DFT results

Within ωB97M-V//r2SCAN+rVV10, Mo(CO)6 adsorbed on amorphous HfO2 with 6.7 F per nm² (0.84 intact molecules per nm²) (remark: not checked against measurements; one small patch, and a learned potential made the glass; the surface is metastable, as it has a lower form) is found to have an E_slab+ads − E_slab − E_ads,free of -0.96 eV.

Within rev-vdW-DF2, Ru(EtCp)2 adsorbed on Al-terminated RuAl(100) precovered with 6.2 CH3 per nm² (surface cell area 1.61 nm²) (remark: this method missed its lab check on clean surfaces) is found to have a chemisorption or physisorption energy (negative if bound) of -0.78 eV.